Calculated properties

Task: estimate the hybrid DFT (HSE06) result for interstitial hydrogen near the GeO2/Ge(001) heterointerface (on the a-GeO2 side, 1.7 Å from interface 1, bonds: 1 O at charge +1, 1 H at charge -1) (remark: one site in one model; its rebonding leaves an atom further out short of a bond; the defect moves or rebonds away from this site; the H stays a proton, with its electrons on the stack's own atoms; its depth differs with its charge; this method missed its lab check).
Answer: U_eff = E(q+1) + E(q−1) − 2E(q) at q = 0 -0.57 eV

Task: estimate the RPBE on rescaled rev-vdW-DF2 geometries result for subsurface F interstitial at the Si-terminated C54 TiSi2(111) surface (axes a < b < c, 1.5 F atoms/nm², most stable site 2.15 to 4.3 Å deep) (remark: the same calculation in rev-vdW-DF2 missed its lab check on pure metals; the clean surface is partly reconstructed; a host atom moved far off its site).
Answer: solution energy E_sol of F relative to HF(g) − ½ H2(g) (E_sol < 0 exothermic) 2.27 eV and energy relative to the adsorbed state F* 3.29 eV

Task: estimate the rev-vdW-DF2//r2SCAN+rVV10 result for the reaction Ru(PhEt)(Et-chd) → Ru(PhEt)* + Et-chd* (Ru(PhEt)(Et-chd) = (1-ethyl-1,4-cyclohexadiene)(ethylbenzene)ruthenium) at a full inhibitor layer of acetylacetone (enol) (bound by Hacac → C5H7O2* + ½ H2; 3.4 per nm²) on bare TiN(100) (1.78 nm² cell) (remark: not checked against measurements; a surface atom is drawn up, over an unknown barrier; from a constrained structure, not a true saddle; its electronic state is in doubt).
Answer: ΔE‡ relative to the separated reactants 6.53 eV, Ea from the adsorbed state 7.12 eV and inhibitor-induced shift in transition-state energy (inhibited minus uninhibited surface, each at its best site) 6.14 eV

Q: What does rev-vdW-DF2//r2SCAN+rVV10 give for the reaction aniline → NHPh* + H* (by N-H scission) on amorphous InGaZnO4 surface bearing 6.9 OH groups per nm² (1.16 nm² surface unit cell) (remark: r2SCAN+rVV10 missed its lab check on barriers; one patch of a glass that a learned potential made; the slab has a lower form)?
A: The Ea from the adsorbed state is 0.45 eV and the ΔE‡ relative to the separated reactants is -0.54 eV.

Q: What does r2SCAN+rVV10//rev-vdW-DF2 give for the elementary step CHOH* + * → HCO* + H* on Co(0001) (remark: the same calculation in rev-vdW-DF2 missed its lab check)?
A: The forward barrier Ea,fwd, referenced to the adsorbed reactant is 0.68 eV.

Q: What does DFT (r2SCAN) give for Cl on O's site next to interstitial H in alpha-Al2O3 (R-3c) (charge 0, C1 symmetry, local vibrational mode: the 2nd highest of 3, a bend or wag of H across its bonds to Al and Al)?
A: The vibrational frequency in the harmonic approximation is 1337 1/cm, the harmonic frequency calculated in the 80-atom host supercell with one k-point is 1351 1/cm and the harmonic LVM frequency ω after D-for-H substitution at the defect is 983 1/cm.

Q: What does r2SCAN+rVV10 give for an isolated slab with 8 metal-atom layers built from bulk P42/nmc HfO2 in the (100) orientation (indices for (a, b, c) = (3.6, 3.6, 5.2) Å, 3 NH3(ads) per 37 Å² on each side) (remark: not checked against measurements; some molecules are loosely bound and turn easily; sensitive to the arrangement of H)?
A: The layer-averaged bond length for cation layer 1 (layer 1 at the face with the higher vacuum level) is 2.130 Å, the layer-averaged bond length for cation layer 2 (layer 1 at the face with the higher vacuum level) is 2.153 Å, the layer-averaged bond length for cation layer 3 (layer 1 at the face with the higher vacuum level) is 2.146 Å, the layer-averaged bond length for cation layer 4 (layer 1 at the face with the higher vacuum level) is 2.144 Å, the layer-averaged bond length for cation layer 5 (layer 1 at the face with the higher vacuum level) is 2.145 Å and the layer-averaged bond length for cation layer 6 (layer 1 at the face with the higher vacuum level) is 2.138 Å.

Task: estimate the LAK on r2SCAN geometries result for an O atom (bonded to 1 In, 2 Ga and 1 Zn; 3.23 Å from the defect) at interstitial H (charge -1; as H on metal; nearest metals In at 1.9 Å, In at 2.0 Å, In at 2.2 Å, Zn at 2.9 Å and Ga at 3.2 Å) in amorphous InGaZnO_x (In/Ga/Zn molar ratio 2/2/1) (remark: such values missed their lab check; a learned potential made the glass; usually not the lowest form at this charge).
Answer: ¹⁷O quadrupole coupling constant (C_Q) -2.67 MHz

Task: estimate the DFT (PBEsol) result for intermetallic Ti2Ag (I4/mmm) (r²SCAN geometry).
Answer: ρ₀λ product along a (constant mean free path approximation) 16.8 ×10⁻¹⁶ Ω m², (ρ₀λ)_c, constant mean free path 10.2 ×10⁻¹⁶ Ω m² and constant-mean-free-path ρλ (harmonic mean over the three principal axes) 13.8 ×10⁻¹⁶ Ω m²

Task: estimate the hybrid DFT (HSE06) result for interstitial H in monoclinic ZrO2 (P21/c) (net spin 1 μB at charge 0 and 0 μB at charge -1, in a metastable form at charge -1) (remark: one charge is never the lowest (negative U)).
Answer: acceptor ionization energy (0/-) 5.24 eV and (0/-) thermodynamic transition level below the conduction band edge 0.05 eV

Task: estimate the HSE06 (relaxed in HSE06) result for a-InGaZnO (In:Ga:Zn = 3:1:1) with one O atom replaced by N (site: O, original neighbors: Zn 1.96 Å, Zn 2.06 Å, In 2.08 Å, Zn 2.14 Å, Fermi level: CBM, reference states: ½N2 and ½O2) (remark: a learned potential made the glass; not checked against measurements, and a related check on crystals missed; one site in one model).
Answer: E_f (q = +1) 4.81 eV, E_f (q = 0) 4.30 eV and E_f (q = -1) 4.16 eV

Task: estimate the r2SCAN + T-matrix and Boltzmann transport result for the N_C defect in cubic diamond (carbon) (net charge -1 per defect, number density 1 x 10^20/cm^3, scattering by free charge carriers excluded) (remark: this method missed its lab check on dopants that give free carriers).
Answer: lattice thermal conductivity κL at 300 K in the mass-only approximation for defect scattering 2230 W m⁻¹ K⁻¹ and LTC at 300 K with the defect modelled solely by changes in interatomic force constants 952 W m⁻¹ K⁻¹

Q: What does HSE06-D3(BJ)//r2SCAN+rVV10 give for the reaction Pb(hfac)* + F* → Pb vacancy + PbF(hfac)(g) at a top Pb atom (originally bonded to 7 F) on β-PbF2(111) (1.35 nm² cell) (remark: not checked against measurements; the vacancy's form may be peculiar to r2SCAN+rVV10)?
A: The etch product desorption energy is 3.02 eV.

Q: What does scalar-relativistic PBE0 give for a neutral Al atom interacting with a neutral Cd atom in vacuum (lowest state found, head-on (180° c.m. scattering), c.m. energies) (remark: not checked against measurements)?
A: The distance of closest approach at 1000 eV is 0.528 Å and the distance of closest approach at 3000 eV is 0.3573 Å.

Task: estimate the r2SCAN+rVV10 result for dicarbonyl(cyclopentadienyl)(ethyl)ruthenium adsorbed on β-Si3N4(0001) with 6.0 OH and 6.0 NH per nm² (1.50 nm² cell) (remark: not checked against measurements; the slab has a lower form).
Answer: energy change on adsorption of the intact molecule (negative if bound) -0.74 eV

Task: estimate the harmonic transition-state theory on r2SCAN+rVV10//rev-vdW-DF2 result for the elementary step C2H4* + * → CH2CH* + H* on W(110) (remark: the same calculation in rev-vdW-DF2 missed its lab check on barriers).
Answer: log10(k1/s⁻¹), forward step, T = 200 °C 10.8, log10(k1/s⁻¹), forward step, T = 300 °C 11.3, log10(k1/s⁻¹), forward step, T = 400 °C 11.6, log10 of the reverse rate constant in s⁻¹ at 300 °C, per site at unit coverages 3.7 and log₁₀ of the surface reaction probability per collision from the gas phase at 300 °C 0.0

Task: estimate the ωB97X-D3(BJ) result for gaseous GeCl2(CO) (name: carbonyldichlorogermanium).
Answer: ZPE 0.238 eV, harmonic wavenumber of the lowest-frequency vibration 50 1/cm and highest normal-mode frequency (harmonic) 2278 1/cm

Task: estimate the hybrid DFT (HSE06) result for a-InGaZnO (In:Ga:Zn = 2:3:1) with one O atom replaced by N (O site with Ga–O = 1.98 Å and In–O = 2.14, 2.20, 2.28 Å before defect formation) (remark: a learned potential made the glass; not checked against measurements, and a related check on crystals missed; a single hole may be bound too weakly; one site in one model).
Answer: donor ionization energy (+/0) 0.20 eV, (0/-) thermodynamic transition level below the conduction band edge 1.45 eV, (+/0) thermodynamic transition level above the valence band edge 2.27 eV and acceptor ionization energy (0/-) 1.01 eV

Q: What does HISS give for O vacancy near the amorphous HfO2/amorphous In2O3 interface (d_int = 5.4 Å (in a-HfO2, from interface #1)) (remark: one site in one model; one charge is only metastable; the same calculation in HSE06 missed its lab check)?
A: The +1/0 CTL referenced to the VBM of amorphous In2O3 is 3.48 eV.

Task: estimate the DFT-LDA result for 6-layer WSe2 with AbA BcB AbA BcB AbA BcB stacking (stacking listed bottom to top, anions in uppercase) (remark: not checked against measurements).
Answer: energy of the valence band top measured from the vacuum level above -5.088 eV and CB edge position vs. top vacuum level -4.130 eV

Task: estimate the r2SCAN+rVV10 result for SiH4 adsorbed on chlorinated rutile TiO2(110), with 2.6 terminal Cl and 2.6 bridging Cl per nm² (coverage 0.87 per nm², intact) (remark: not checked against measurements; depends on the slab's thickness; at best metastable, as a reacted form is lower in r2SCAN+rVV10).
Answer: adsorption energy E_ads (negative = exothermic) -0.56 eV

Q: What does r2SCAN+rVV10 give for a gain peak (mostly the antisymmetric C-H stretch of CH2 bonded to C and S) in the infrared difference spectrum (after less before, reacting groups only, field normal to the surface, 20 cm-1 line width) of the step EtSH → SEt* + H* (EtSH dissociates at a bond to H) on bare copper (111) substrate (0.9 nm² supercell) (remark: not checked against measurements; the product may have lower forms)?
A: The increase in IIR per cell, reported as one line of the same peak amplitude is 14 km/mol.

Q: What does r2SCAN+rVV10 give for polar Pca2₁ Hf0.5Zr0.5O2 containing La on 6.25% of cation sites together with compensating O-site vacancies on 1.56% of O sites ((001) film, 0% biaxial strain, Hf15Zr15La2O63 SQS cell, homogeneous polarization switching via Pbcm with O crossing the cation planes) (remark: this method missed its lab check; real films switch at far lower fields)?
A: The intrinsic coercive field for forward switching, from the steepest slope of the energy path is 16.6 MV/cm and the Ec (intrinsic, max. path slope, backward) is 15.9 MV/cm.

Task: estimate the DFT (r2SCAN) result for wurtzite Al0.67Sc0.33N with Si on 6.25% of the cation sites and compensating vacancies on 2.08% of the cation sites (stress-free, one quasi-random Al28Sc16Si3N48 cell, uniform polarization reversal through the layered hexagonal structure) (remark: not checked against measurements).
Answer: switching barrier Eb 123.4 meV per formula unit, energy difference between the reversed and initial states at fixed dopant positions -3.0 meV per formula unit and switched charge density along c divided by two (Ps) 112.7 μC/cm2

Q: What does B2GP-PLYP-D3(BJ)//ωB97X-D3(BJ) give for the gas-phase dissociative electron attachment e⁻ + SeMe(SH) → Se(SH)⁻ + CH3 (remark: not checked against measurements)?
A: The reaction threshold energy from thermochemistry at 0 K is 0.41 eV.

Q: What does ωB97M-V//ωB97X-D3(BJ) give for the dissociation of HfOI2 into HfOI and I in the gas phase (remark: not checked against measurements)?
A: The bond cleavage energy at 0 K is 3.58 eV.

Q: What does transition-state theory on optB88-vdW//r2SCAN+rVV10 give for the reaction Ru(dmbd)(CO)3 → Ru(CO)3* + dmbd* (Ru(dmbd)(CO)3 = tricarbonyl(2,3-dimethylbutadiene)ruthenium) on Mo(110) (clean surface) (at a gas pressure of 10 Pa, in a 1.12 nm² simulation cell) (remark: r2SCAN+rVV10 missed its lab check on sticking probabilities; from a constrained structure, not a true saddle; with estimated vibrations)?
A: The log10 of the site-normalised net rate (s⁻¹) at 150 °C, parallel reactions not considered is 1.2, the log10 of the site-normalised net rate (s⁻¹) at 250 °C, parallel reactions not considered is 3.2, the log10 of the site-normalised net rate (s⁻¹) at 350 °C, parallel reactions not considered is 3.1 and the log10 of the site-normalised net rate (s⁻¹) at 450 °C, parallel reactions not considered is 2.8.

Q: What does rev-vdW-DF2 on r2SCAN+rVV10 geometries give for single-atom Na on a free-standing graphene monolayer with a C divacancy (remark: not checked against measurements)?
A: The ΔE‡ for passage through the sheet, relative to the landing site is 4.53 eV.

Task: estimate the scalar-relativistic r2SCAN result for an isolated pair of neutral Al and Au atoms (lowest electronic state found, positive if the Au end is positive).
Answer: dipole moment at R = 2 Å -0.22 D

Task: estimate the hybrid DFT (HSE06) result for O_i defect in amorphous In-Ga-Zn oxide, cation ratio In:Ga:Zn = 1:2:1 (at a site where it rests at charge 0 as a peroxide ion, with O bonded to Ga at 1.93 Å, Zn at 2.11 Å, and O bonded to Ga at 1.93 Å, In at 2.23 Å) (remark: a learned potential made the glass; not checked against measurements, and a related check on crystals missed; a single hole may be bound too weakly; one site in one model).
Answer: (0/-) thermodynamic transition level below the conduction band edge 1.01 eV, (-/2-) thermodynamic transition level below the conduction band edge 1.28 eV, acceptor ionization energy (0/-) 1.74 eV and (-/2-) thermodynamic transition level above the valence band edge 1.47 eV

Q: What does DFT (r2SCAN) give for an ordered alloy with Pb on 1 of 16 Si sites in Si (Fd-3m) (neutral Si15Pb cell of symmetry F-43m, in shear on (111) along [11-2], other stresses relaxed)?
A: The strain normal to the shear plane at 21% shear strain is 0.1 %, the strain normal to the shear plane at 24.5% shear strain is 0.0 %, the strain normal to the shear plane at 28% shear strain is -0.3 %, the strain normal to the shear plane at 31.5% shear strain is -0.6 %, the strain normal to the shear plane at 35% shear strain is -0.9 % and the strain normal to the shear plane at 38.5% shear strain is -1.2 %.

Task: estimate the r2SCAN with HSE06 band edges result for the Zn_i defect in zinc-blende boron phosphide (F-43m) (best-case growth conditions for incorporation, μ_Zn = 0 eV with the elemental standard state as zero) (remark: a lower state may be missing; not checked against measurements).
Answer: formation energy at the VBM for charge state +2 4.20 eV, formation energy at the VBM for charge state +1 5.76 eV and formation energy ΔEf with the Fermi level at the center of the bandgap 6.17 eV